At the r²SCAN level, Zr2O in P-31m shows a Zr 4d electron count per atom (filled states) of 2.8, a DOS-weighted average of E − E_F over occupied Zr 4d states of -1.87 eV, an O 2p electron count per atom (filled states) of 4.8 and a DOS-weighted average of E − E_F over occupied O 2p states of -6.86 eV.
According to r²SCAN, orthorhombic Cs3B3O4(OH)4·2H2O in Cmc21 has a Cs 5p electron count per atom (filled states) of 5.9, a DOS-weighted average of E − E_VBM over occupied Cs 5p states of -6.59 eV, a H 1s electron count per atom (filled states) of 0.4, a DOS-weighted average of E − E_VBM over occupied H 1s states of -6.70 eV, a B 2p electron count per atom (filled states) of 1.1 and a DOS-weighted average of E − E_VBM over occupied B 2p states of -5.03 eV.
According to r²SCAN, Heusler CeAg2In has a Ce 5d electron count per atom (filled states) of 2.5, a DOS-weighted average of E − E_F over occupied Ce 5d states of -2.16 eV, a Ce 4f electron count per atom (filled states) of 1.1, a DOS-weighted average of E − E_F over occupied Ce 4f states of -0.34 eV, an Ag 4d electron count per atom (filled states) of 9.7 and a DOS-weighted average of E − E_F over occupied Ag 4d states of -4.94 eV.
According to r2SCAN+rVV10, C17H12Cl2N2O2S2 in P-1 has a C 2p electron count per atom (filled states) of 2.7, a DOS-weighted average of E − E_VBM over occupied C 2p states of -5.18 eV, a H 1s electron count per atom (filled states) of 0.7, a DOS-weighted average of E − E_VBM over occupied H 1s states of -5.91 eV, an O 2p electron count per atom (filled states) of 4.3 and a DOS-weighted average of E − E_VBM over occupied O 2p states of -4.50 eV.
At the r2SCAN+rVV10 level, trigonal CsRbPaBr6 in P-31c shows a Cs 5p electron count per atom (filled states) of 6.0, a DOS-weighted average of E − E_VBM over occupied Cs 5p states of -8.76 eV, a Rb 4p electron count per atom (filled states) of 6.0, a DOS-weighted average of E − E_VBM over occupied Rb 4p states of -11.48 eV, a Pa 6d electron count per atom (filled states) of 2.2 and a Pa 5f electron count per atom (filled states) of 1.8.
According to r2SCAN+rVV10, trigonal Ba3Pt2Zn2As4 in P-3m1 has a Ba 5p electron count per atom (filled states) of 6.0, a DOS-weighted average of E − E_F over occupied Ba 5p states of -13.22 eV, a Pt 5d electron count per atom (filled states) of 9.2, a DOS-weighted average of E − E_F over occupied Pt 5d states of -2.93 eV, a Zn 3d electron count per atom (filled states) of 10 and a DOS-weighted average of E − E_F over occupied Zn 3d states of -6.94 eV.
According to r²SCAN, orthorhombic Cs2PoOF4 in Cmcm has a Cs 5p electron count per atom (filled states) of 6.0, a DOS-weighted average of E − E_VBM over occupied Cs 5p states of -5.82 eV, a Po 6p electron count per atom (filled states) of 1.7, a DOS-weighted average of E − E_VBM over occupied Po 6p states of -3.43 eV, an O 2p electron count per atom (filled states) of 5.0 and a DOS-weighted average of E − E_VBM over occupied O 2p states of -0.48 eV.
According to r2SCAN+rVV10, trigonal platinum dibismuthide in P31m has a Pt 5d electron count per atom (filled states) of 9.0, a DOS-weighted average of E − E_F over occupied Pt 5d states of -3.68 eV, a Bi 6s electron count per atom (filled states) of 1.9, a DOS-weighted average of E − E_F over occupied Bi 6s states of -11.03 eV, a Bi 6p electron count per atom (filled states) of 3.1 and a DOS-weighted average of E − E_F over occupied Bi 6p states of -3.23 eV.